Calculated properties

Li2PbGeS4 in I-4 (-3% biaxial strain in the (001) plane) was studied in PBE+D3, where its volume per atom equals 23.3 Å3/atom. ordered GaSe₀.₂₅S₀.₇₅ in P6̄m2 was studied in PBE+D3(BJ), where its calculated band gap Eg equals 1.29 eV.